DFT results

formula	system	functional	remark	result
Σ3 [1-10] asymmetric tilt grain boundary with (55-7)/(-1-13) boundary planes in fcc Cu	-	RPBE	not checked against measurements; may depend on the cell's size	work of separation 2.04 J/m²
the hcp Ru(0001) / 7 S atoms per nm² / hcp Ru(0001) junction	listed from the bottom up, close-packed rows parallel	DFT-PBEsol	the same calculation in r2SCAN missed its lab check; an idealized interface; the parted faces rebuild; a lower structure may exist	work of separation (at the weakest cut) 3.39 J/m²
Σ3 [1-10] asymmetric tilt grain boundary with (771)/(113) boundary planes in fcc Ag	-	RPBE	not checked against measurements	work of separation 1.13 J/m²
the Σ17 (223) twin boundary in B20 CoSi	-	RPBE	not checked against measurements; a lower structure may exist; may not be converged	work of separation 3.04 J/m²
Σ3 (112)[1-10] symmetric tilt grain boundary in rock-salt TiC	-	DFT-PBEsol	not checked against measurements	work of separation 5.21 J/m²
the bcc W(110) / 7 Cl atoms per nm² / bcc W(110) junction	listed from the bottom up, close-packed rows parallel	RPBE	the same calculation in r2SCAN missed its lab check; an idealized interface; a lower structure may exist	work of separation (at the weakest cut) 1.15 J/m²
the Σ83 (992)[1-10] symmetric tilt grain boundary in bcc Mo	-	DFT-PBEsol	not checked against measurements	work of separation 4.79 J/m²
Σ7 (111) twist grain boundary in rock-salt MgO	-	DFT-HSE06	not checked against measurements	work of separation 3.88 J/m²
C11b WSi2(110)/O/C11b WSi2(110) junction with 15.5 O atoms/nm²	bottom-to-top order, close-packed directions parallel	DFT-PBEsol	the same calculation in r2SCAN missed its lab check; an idealized interface; the parted faces rebuild; a lower structure may exist	work of separation (at the weakest cut) 1.88 J/m²
the (105)[010] symmetric tilt grain boundary in C11b MoSi2	-	DFT-r2SCAN	not checked against measurements	work of separation 3.36 J/m²
MnP-type NiSi(010)/7 H atoms per nm²/MnP-type NiSi(010) junction	bottom-to-top order, close-packed directions parallel	RPBE	the same calculation in r2SCAN missed its lab check; an idealized interface; the parted faces rebuild; a lower structure may exist	work of separation (at the weakest cut) 2.06 J/m²
the Σ21 (4-21)[11-2] symmetric tilt grain boundary in fcc Rh	-	DFT-PBEsol	not checked against measurements	work of separation 4.35 J/m²
Σ3 (55-4)/(-1-18) [1-10] asymmetric tilt GB in bcc Nb	-	RPBE	not checked against measurements	work of separation 3.86 J/m²
fcc Ir symmetric tilt GB (Σ = 25, GB plane (710), tilt axis [001])	-	DFT-r2SCAN	not checked against measurements	work of separation 4.66 J/m²
the Σ3 (552)/(112)[1-10] asymmetric tilt grain boundary in fcc Al	-	DFT-r2SCAN	not checked against measurements	work of separation 1.92 J/m²
Σ3 (77-2)/(1 1 10) [1-10] asymmetric tilt GB in bcc Ta	-	DFT-r2SCAN	not checked against measurements	work of separation 4.53 J/m²
the Σ39 (752)[-111] symmetric tilt grain boundary in CsCl-type RhAl	-	DFT-PBEsol	not checked against measurements	work of separation 3.07 J/m²
Σ19 (532)[-111] STGB in CsCl-type RuAl	-	DFT-r2SCAN	not checked against measurements; may depend on the cell's size	work of separation 3.97 J/m²
Sigma 17 (410)[001] symmetrical tilt GB in ZrN with the NaCl structure	-	RPBE	not checked against measurements	work of separation 1.17 J/m²
Σ19 (116)[1-10] symmetric tilt grain boundary in diamond-cubic Si	-	DFT-HSE06	not checked against measurements; a lower structure may exist; may depend on the cell's size	work of separation 2.25 J/m²
(012) twin boundary in the monoclinic phase of HfO2	-	DFT-HSE06	not checked against measurements; a lower structure may exist; the cut leaves faces that lie above the crystal's plain ones; may depend on the cell's size; the boundary is a wide layer	work of separation 2.36 J/m²
the (20-25)[1-210] symmetric tilt grain boundary in hcp Re	-	RPBE	not checked against measurements; a lower structure may exist; the work of separation may be too high; may not be converged	work of separation 5.12 J/m²
twin boundary on (20-23) in WC-type TaN	-	DFT-PBEsol	not checked against measurements; a lower structure may exist; the cut leaves faces that lie above the crystal's plain ones	work of separation 4.58 J/m²
F-decorated interface (3.3 F/nm²) between two Si-terminated fluorite CoSi2(111) crystals	layers listed bottom to top, parallel close-packed rows, the two electrodes aligned	RPBE	the same calculation in r2SCAN missed its lab check; an idealized interface	work of separation (at the weakest cut) 1.45 J/m²
Σ3 (44-5)/(-2-27)[1-10] ATGB of CsCl-type NiAl	-	DFT-PBEsol	not checked against measurements	work of separation 4.31 J/m²
Σ19 (116)[1-10] symmetric tilt grain boundary in rock-salt TiN	-	DFT-PBEsol	not checked against measurements	work of separation 1.78 J/m²